Calculated properties

| Compound | System | Theory | Remark | Result |
|---|---|---|---|---|
| the reaction RuOF4* → RuF4* + O* on Ru(0001) precovered with 11.8 Si per nm² | 1.02 nm² cell | harmonic transition-state theory on RPBE//rev-vdW-DF2 | the surface itself rearranges; an adsorbed state may be short-lived; it may split as it lands; the layer has a lower arrangement that the search missed; no saddle was found on the path; may be too fast, as any rise to the separated fragments isn't counted; further bonds break past the saddle | log10 of the forward rate coefficient in s⁻¹ at 200 °C 13.0; log10 of the forward rate coefficient in s⁻¹ at 300 °C 13.1; log10 of the forward rate coefficient in s⁻¹ at 400 °C 13.1 |
| HCOOH* → HCOO* + H* on Ir(111) precovered with 1.9 hfac nm⁻² | 1.61 nm² cell, hfac: hexafluoroacetylacetonate | harmonic transition-state theory on r2SCAN+rVV10//rev-vdW-DF2 | the same calculation in rev-vdW-DF2 missed its lab check on clean surfaces' barriers | log10 of the forward rate coefficient in s⁻¹ at 200 °C 8.8; log10 of the forward rate coefficient in s⁻¹ at 300 °C 9.5; log10 of the forward rate coefficient in s⁻¹ at 400 °C 10.0; log10 of the reverse rate constant in s⁻¹ at 300 °C, per site at unit coverages 3.4 |